DFT results

Calculations on Mg migration by the vacancy mechanism in AuAl2 (Fm-3m) (on Al's site, paired with a vacancy of Al) with RPBE on r2SCAN geometries (remark: not checked against measurements; activation energies built on it missed their lab check) yield a migration energy for three-dimensional diffusion of 0.95 eV and an E_saddle,max (solute hops) − E_min (solute–vacancy pair) of 0.61 eV.
Calculations on diffusion of the N self-interstitial along the Σ13 (510)[001] symmetric tilt grain boundary in rock-salt TiN with GGA-PBEsol (remark: not checked against measurements; may depend on the cell's width) yield an activation energy for migration along [15̄0] of 4.06 eV, an excess migration barrier over bulk for the easiest direction of 0.20 eV and a migration barrier in the easiest direction minus the bulk's, plus the segregation energy of -4.10 eV.
With optB86b-vdW on r2SCAN geometries, we obtain for nickel diffusing by the vacancy mechanism in Ru₂Al₃ intermetallic (I4/mmm) (on the Ru sublattice, in a pair with one Ru vacancy) (remark: not checked against measurements; an upper bound; activation energies built on it missed their lab check) an Em in the (001) plane of 3.17 eV, an upper limit on the migration energy for diffusion in all three dimensions of 5.83 eV and an E_saddle,max (solute hops) − E_min (solute–vacancy pair) of 2.48 eV.
Calculations on interstitial manganese (Mnᵢ) diffusion in molybdenum silicide Mo₃Si (Pm3̄n) with RPBE on r2SCAN geometries (remark: not checked against measurements) yield a migration energy for three-dimensional diffusion of 0.91 eV and a solution energy at the highest saddle point, relative to bulk Mn of 5.72 eV.
Calculations on diffusion of the interstitial H along the coincidence interface of Al3Sc(111) with N-terminated wurtzite AlN(000-1) (4:13 coincidence cell, rotation angle 13.9°, AlN strained by 3.2% and 3.2%) with GGA-PBEsol (remark: the same calculation in r2SCAN missed its lab check; an idealized interface) yield an activation energy for migration along [101̄] of 0.67 eV, an activation energy for migration along [1̄21̄] of 0.67 eV, an excess migration barrier over bulk for the easiest direction of 0.47 eV and a migration barrier in the easiest direction minus the bulk's, plus the segregation energy of -0.44 eV.
Calculations on potassium diffusing by the vacancy mechanism in RhAl intermetallic (Pm3̄m) (on the Rh sublattice, in a pair with one Rh vacancy) with RPBE on r2SCAN geometries (remark: not checked against measurements; an upper bound; activation energies built on it missed their lab check) yield a migration energy for three-dimensional diffusion of 2.93 eV and an E_saddle,max (solute hops) − E_min (solute–vacancy pair) of 0.52 eV.
Calculations on germanium diffusing by the vacancy mechanism in hafnium nitride HfN (Fm3̄m) (on the Hf sublattice, in a pair with one Hf vacancy) with optB86b-vdW on r2SCAN geometries (remark: not checked against measurements; activation energies built on it missed their lab check) yield a migration energy for three-dimensional diffusion of 3.38 eV and an E_saddle,max (solute hops) − E_min (solute–vacancy pair) of 1.02 eV.
With PBEsol on r2SCAN geometries, we obtain for Ti migration by the vacancy mechanism in Os (P63/mmc) (on Os's site, paired with a vacancy of Os) (remark: not checked against measurements) an Em in the (001) plane of 3.23 eV, an upper limit on the migration energy for diffusion in all three dimensions of 3.33 eV, an E_saddle,max (solute hops) − E_min (solute–vacancy pair) of 1.55 eV and a solute–vacancy binding energy (positive = attractive) of 0.08 eV.
Calculations on diffusion of the Ni vacancy along the (101) twin boundary in MnP-type NiSi with r²SCAN (remark: not checked against measurements) yield an activation energy for migration along [010] of 0.61 eV, an activation energy for migration along [1̄01] of 1.19 eV, an excess migration barrier over bulk for the easiest direction of -1.51 eV and a migration barrier in the easiest direction minus the bulk's, plus the segregation energy of -1.76 eV.
Calculations on titanium diffusing by the vacancy mechanism in nickel silicide Ni₂Si (Pnma) (at a Ni lattice site with a paired Ni vacancy, cell axes ordered b < a < c) with RPBE on r2SCAN geometries (remark: not checked against measurements; activation energies built on it missed their lab check) yield an Em along [010] of 1.51 eV, an upper bound on the migration barrier within the (100) plane of 1.74 eV, an upper limit on the migration energy for diffusion in all three dimensions of 1.74 eV and an E_saddle,max (solute hops) − E_min (solute–vacancy pair) of 1.09 eV.
With GGA-PBEsol, we obtain for diffusion of the pair of substitutional Ru and a vacancy on Al sites along the Σ5 (310)[001] symmetric tilt grain boundary in CsCl-type IrAl (remark: not checked against measurements; not relaxed in its magnetic state) an activation energy for migration along [001] of 0.97 eV.
With r²SCAN, we obtain for V(O)-mediated F(O) diffusion in rhombohedral AlLaO₃ (R3̄c) (path: the lowest for long-range travel, charge +3) (remark: the pair may not be bound; an unconfirmed saddle; not checked against measurements) an E_mig of 0.72 eV.